Computed values

crystal & symmetry & case & functional & remark & result \\
\hline
an adlayer of Cp on Al/Co-terminated CoAl(110) & - & 1.6 nm² cell & rev-vdW-DF2 & not checked against measurements; a forced packing, past saturation & mean formation energy per adsorbate (5.0 per nm², against CH4(g) and H2(g)) 5.58 eV \\
Al3Nb & I4/mmm & Ti on Al's site, the 4d Al site, D022 structure & PBEsol + defect scattering theory & not checked against measurements; only the initial slope, as a whole at.% may add far less; may not be converged with the cell's size & residual resistivity in the dilute limit (averaged over directions) 36.2 μΩ cm per at.% \\
C2 adsorbed on the W(110) surface & - & - & rev-vdW-DF2 & this method missed its lab check & formation energy (against CH4(g) and H2(g)) 1.28 eV \\
clean Si0.75Ge0.25(001)-2×1 & - & band of the Si-Si stretch of SiH bonded to two Cl and Si (mixed with the motion of the slab's own bonds; symmetric Si-Cl stretch of Cl bonded to Si; one mode per cell) at the reacting site after the step SiH2Cl2(g) → SiHCl2* + H* (at the two atoms of one dimer (bare Si and bare Si)), 2.4 nm² cell & rev-vdW-DF2 & the product may have lower forms & harmonic wavenumber 430 cm-1 \\